Calculations on a free-standing 0.85 nm thick (110) film of cubic purple plague (space group Fm-3m) (4 atomic layers thick, [1-10] transport direction, T = 300 K) with PBEsol + non-self-consistent spin-orbit coupling on rescaled r2SCAN geometries (remark: not checked against measurements) yield a ballistic-limit G/W of 6.96 G₀/nm, a ballistic conductance normalised to cross-sectional area of 0.635 ×10¹⁵ S/m², a ratio of ballistic conductance per cross-sectional area to that of the bulk of 0.954 and a fraction of bulk conductivity at the same constant scattering time of 0.680.

Calculations on an unsupported thin film of zincblende GaN (F-43m) cut parallel to (110), 10 cation layers thick (indexed with a = 4.5 Å, b = 4.5 Å, c = 4.5 Å, (2×2) slab, each surface with 3 adsorbed H$_2$O per 57 Å²) with r2SCAN+rVV10 (remark: not checked against measurements) yield an average Bader charge per cation in cation layer 1 from each surface, both sides averaged of 1.69 e, an average Bader charge per cation in cation layer 2 from each surface, both sides averaged of 1.64 e, an average Bader charge per cation in cation layer 3 from each surface, both sides averaged of 1.61 e, an average Bader charge per cation in cation layer 4 from each surface, both sides averaged of 1.61 e and an average Bader charge per cation in cation layer 5 from each surface, both sides averaged of 1.61 e.